Simulation summary

1. (0001)-oriented wurtzite-phase ZnO, surface-hydroxylated to 5.6 bridging OH groups/nm², surface Zn atom (bonded to 3 O, and to F of the adsorbate; 1.2 Å below the adsorbate-free surface's top heavy atom) beside reacted HF (split into F (on Zn) and H (on O)), coverage 0.92 per nm²: r2SCAN ΔSCF on r2SCAN+rVV10 geometries (remark: its lab check passed, but had no case like this; the slab has an unscreened polarization field; other products may be lower) Zn 2p3/2 XPS shift due to final-state effects, measured from the substrate's own peak 0.35 eV